First-principles data

We ran HSE on cubic NbScCa<sub>2</sub>O<sub>6</sub> (Fm-3m, cubic) and found that its mass density is 4.079 g/cc, its average distance from each atom to its closest neighbor is 2.137 Å, its lattice parameter a is 7.996 Å and its average of the 6 shortest interatomic distances from the Nb site is 1.953 Å.
We ran AM05 on monoclinic Ti<sub>8</sub>Si<sub>2</sub>C<sub>3</sub>N (Cm, monoclinic) (+4.5% shear, axes [001] and [010]) and found that its computed band gap is 0.00 eV.
When orthorhombic BiYO<sub>2</sub>Se (Cmcm, orthorhombic) is calculated with GGA-PBEsol, the cell volume per atom is 17.6 Å³ per atom.
When 2H-CuAlO2 (P63/mmc) (+0.8% uniaxial strain along [11-20]) is calculated with vdW-DF-C09, the strain energy E<sub>s</sub> is 0.564 meV/atom and the uniaxial tensile stress (negative in compression) is 2.183 GPa.
When orthorhombic Pt<sub>2</sub>Ni<sub>3</sub>Co<sub>5</sub> (Amm2, orthorhombic) (+6.75% shear, axes [010] and [001]) is calculated with HSE, the magnetic moment per atom is 1.35 μB/atom.
When SnAu2SbBi2 (Cm) (at 2 GPa) is calculated with GGA-PBEsol (remark: doubtful: the k-mesh, or the interpolation on it, may be too coarse), the electronic DOS in a window of about ±0.2 eV centered on the Fermi energy is 0.356 states/eV per atom.
We ran r²SCAN on Cu3AsSe4 (Pm) (on the lattice of Cu3AsS4) and found that its computed band gap is 0.00 eV. When unstrained Cu3AsSe4 (I-42m) is measured, the band gap is 0.88 eV (298 K).
We ran GGA-PBEsol on brookite TiO2 (Pbca) (+1.8% shear strain between [001] and [100]) and found that its hole conductivity effective mass (directional harmonic mean) is 1.462 m_0, its strain energy E<sub>s</sub> is 1.119 meV/atom and its shear stress τ is 1.877 GPa. Experiment gives unstrained TiO2 (anatase, I41/amd) a hole mass of 0.8 m_e (298 K).